DFT results

formula, symmetry, system, method, result
cobalt aluminum germanide (Co₃Al₂Ge), No. 65, on the lattice of Co3Ga2Ge, r²SCAN, density of states within about 0.2 eV of the Fermi level 0.320 states/eV per atom; spin polarisation near the Fermi level 37.72 %; largest spin moment on one atom 0.701 μB
molybdenum vanadium silicide (MoVSi₂), No. 10, on the lattice of TiVSi2, r²SCAN, density of states within about 0.2 eV of the Fermi level 0.680 states/eV per atom; mean Fermi velocity 5.445 10⁵ m/s
yttrium gallium selenide (Y₃GaSe₂), No. 71, -, LDA, density of states within about 0.2 eV of the Fermi level 0.247 states/eV per atom
TiNbMoZn intermetallic, No. 99, -, HSE, density of states within about 0.2 eV of the Fermi level 0.670 states/eV per atom; mean Fermi velocity 3.378 10⁵ m/s